{"compound": "Cl1 Er1 O3 Se1(010) slab", "space_group": "#62", "system": "thickness t = 6.9 Å", "method": "DFT-HSE06", "IP [eV]": 8.23}
{"compound": "P1 S3 Zn1", "system": "freestanding sheet", "method": "HISS", "IP [eV]": 7.58}
{"compound": "Ge2 Sn1(001) slab", "space_group": "#141", "system": "4.5 Å thick hydrogen-passivated film", "method": "r2SCAN+D3(BJ)+SOC", "IP [eV]": 5.37}
{"compound": "Rb2CdZn2O4", "space_group": "C2/m", "system": "(110) surface, 13.1 Å film", "method": "GAM", "IP [eV]": 3.89}
{"compound": "ZrTiO4", "space_group": "P-421m", "system": "(100) surface, 7.1 Å film", "method": "DFT-HSE06", "IP [eV]": 8.62}
{"compound": "ordered Cd0.75Hg0.25S0.5Se0.5(11-20) slab", "space_group": "#160", "system": "thickness t = 10.5 Å", "method": "N12", "IP [eV]": 5.51}
{"compound": "Rb2AgRhCl6", "space_group": "P-3m1", "system": "(11-20) surface, 10.4 Å film", "method": "DFT-PBEsol", "remark": "doubtful: this method may have relaxed the cell to another structure than the given one", "IP [eV]": 5.29}
{"compound": "YSbS3", "space_group": "P21/m", "system": "(010) surface, 8.1 Å film", "method": "DFT-PBEsol", "IP [eV]": 5.39}
{"compound": "Ge1 Hf1 O4(010) slab", "space_group": "#65", "system": "thickness t = 6.6 Å", "method": "DFT-PBEsol", "IP [eV]": 7.54}
{"compound": "SrAl2Ge2O8", "space_group": "P-3", "system": "(10-11) surface, 11.9 Å film", "method": "r2SCAN+D3(BJ)-ATM", "IP [eV]": 6.17}
{"compound": "F2 O3 Sr4(010) slab", "space_group": "#12", "system": "thickness t = 7.2 Å", "method": "optPBE-vdW", "IP [eV]": 3.75}
{"compound": "HRhS2", "space_group": "Pmn21", "system": "sheet, 2 layers", "method": "TM", "IP [eV]": 5.39}
{"compound": "Hf1 S6 Zr2(11-20) slab", "space_group": "#164", "system": "thickness t = 7.0 Å", "method": "DFT-HSE06", "IP [eV]": 6.34}
{"compound": "ordered PtSe1.5Te0.5", "space_group": "#10", "system": "freestanding sheet, layer count 1", "method": "rVV10", "IP [eV]": 5.26}
{"compound": "Cr1 La2 O6 Zn1(11-20) slab", "space_group": "#148", "system": "thickness t = 5.5 Å", "method": "HSEsol", "IP [eV]": 5.97}
{"compound": "ordered KPbAs0.5Sb0.5(11-20) slab", "space_group": "#156", "system": "thickness t = 8.8 Å", "method": "DFT-PBEsol", "IP [eV]": 2.43}
{"compound": "NaBa2O6I", "space_group": "Fm-3m", "system": "(110) surface, 11.7 Å film", "method": "DFT-HSE06", "IP [eV]": 6.68}
{"compound": "Ga2 N3 Sc1(010) slab", "space_group": "#36", "system": "thickness t = 8.6 Å", "method": "DFT-HSE06", "IP [eV]": 6.05}
{"compound": "In1 Sb1 Se3", "space_group": "#156", "system": "freestanding sheet, layer count 3", "method": "r2SCAN+D3(BJ)", "remark": "doubtful", "IP [eV]": 4.48}
{"compound": "Sr4PbS5", "space_group": "I4/m", "system": "(110) surface, 20.0 Å film", "method": "BLYP", "IP [eV]": 3.41}
{"compound": "C3 Ca3 Se1(11-20) slab", "space_group": "#187", "system": "thickness t = 6.1 Å", "method": "DFT-r2SCAN", "IP [eV]": 3.20}
{"compound": "Hf1 O8 Ru1 W2(010) slab", "space_group": "#35", "system": "thickness t = 3.4 Å", "method": "r2SCAN+rVV10", "IP [eV]": 6.68}
{"compound": "CuGa2AsTe2", "space_group": "I-4m2", "system": "(100) surface, 8.3 Å film", "method": "DFT-PBEsol", "IP [eV]": 4.10}
{"compound": "F12 Ni1 Ta2", "space_group": "#2", "system": "freestanding sheet, layer count 2", "method": "DFT-r2SCAN", "IP [eV]": 8.57}